{"formula": "HfTi3Zn4", "sg": "I4/mmm, #139", "xc": "MACE-MPA-0 (machine-learned potential)", "wavenumber of the lowest-lying optical phonon at the Brillouin zone centre (negative if imaginary) [cm⁻¹]": 65.78}
{"formula": "MnPt5", "sg": "Cmmm, #65", "xc": "HSE06", "wavenumber of the lowest-lying optical phonon at the Brillouin zone centre (negative if imaginary) [cm⁻¹]": 98.39}
{"formula": "MgPt2Ga", "sg": "P4/mmm, #123", "xc": "PET-OMat-S (machine-learned potential)", "wavenumber of the lowest-lying optical phonon at the Brillouin zone centre (negative if imaginary) [cm⁻¹]": 70.96}
{"formula": "Sc2SSeH2", "sg": "P-3m1, #164", "xc": "PBEsol", "wavenumber of the lowest-lying optical phonon at the Brillouin zone centre (negative if imaginary) [cm⁻¹]": 155.8}
{"formula": "Ir4GeSi", "sg": "P4/mmm, #123", "xc": "HSE06", "wavenumber of the lowest-lying optical phonon at the Brillouin zone centre (negative if imaginary) [cm⁻¹]": 92.03}
{"formula": "ScAl2Si", "sg": "I4/mmm", "xc": "HSE06", "wavenumber of the lowest-lying optical phonon at the Brillouin zone centre (negative if imaginary) [cm⁻¹]": 86.94}
{"formula": "stannite Cu2CdGeSe4", "xc": "r2SCAN", "wavenumber of the lowest-lying optical phonon at the Brillouin zone centre (negative if imaginary) [cm⁻¹]": 46.82}
{"formula": "Si3GeSn2", "sg": "P3m1, #156", "xc": "PBEsol", "wavenumber of the lowest-lying optical phonon at the Brillouin zone centre (negative if imaginary) [cm⁻¹]": 48.73}
{"formula": "Pt2Al", "sg": "Cmc2_1, #36", "xc": "EAM (force field)", "remark": "doubtful: it relaxed to a cell whose proportions differ from the given one's by over 8%", "wavenumber of the lowest-lying optical phonon at the Brillouin zone centre (negative if imaginary) [cm⁻¹]": 47.08}
{"formula": "NaClF6", "sg": "R-3, #148", "xc": "PBEsol", "wavenumber of the lowest-lying optical phonon at the Brillouin zone centre (negative if imaginary) [cm⁻¹]": -49.80, "average ε∞": 2.559, "long-wavelength refractive index n∞ averaged over polarisation directions": 1.600, "optical birefringence (extraordinary minus ordinary)": 0.058}
{"formula": "InAl3N2P2", "sg": "P3m1", "xc": "HSE06", "wavenumber of the lowest-lying optical phonon at the Brillouin zone centre (negative if imaginary) [cm⁻¹]": 55.23}
{"formula": "2H-NbS2", "sg": "P63/mmc", "case": "-2.4% biaxial strain in the (0001) plane", "xc": "BEEF-vdW", "wavenumber of the lowest-lying optical phonon at the Brillouin zone centre (negative if imaginary) [cm⁻¹]": 15.26}